* hexagonal CaScGeH (No. 187): GGA-PBE total magnetic moment per atom 0.00 μB per atom
* SrSn2 (Fd-3m): GGA-PBE formation energy from the elements -0.16 eV atom⁻¹
* triclinic K₂NiSiSe₄ (No. 1): HSE theoretical band gap 2.09 eV
* trigonal Rh₆Pt₃B (No. 162): r²SCAN average volume per atom 13.7 Å^3/atom
* cubic MnFeCoNi (No. 216): GGA-PBE calculated density 7.97 g/cm3, formation energy with respect to competing phases 119 meV/atom, cohesive energy 4.64 eV atom⁻¹, density of states at the Fermi energy 1.17 per eV per atom
* LuOF (P4/nmm): HSE theoretical band gap 6.29 eV
* monoclinic BaFe₂SbO₆ (No. 11): r²SCAN maximum local moment m_max 3.70 Bohr magnetons, magnetisation μ0M 0.00 T, energy of the lowest non-ferromagnetic order relative to the ferromagnetic state -6 meV per magnetic atom
* YbBrF (P4/nmm): GGA-PBE average volume per atom 23.1 Å^3/atom
* rhombohedral AlCr(BO₃)₂ (No. 148): r²SCAN+U, at 300 K with vibrations r2SCAN+U volume at 300 K including vibrational effects 8.38 Å^3/atom
* monoclinic BaB₄O₇ (barium tetraborate) (No. 5): GGA-PBE average volume per atom 9.1 Å^3/atom
* Ba2CdAs2 (Cmc21): HSEsol total magnetic moment per atom 0.00 μB per atom
* rhombohedral PbCdS₂ (No. 166): r²SCAN+rVV10 average volume per atom 23.0 Å^3/atom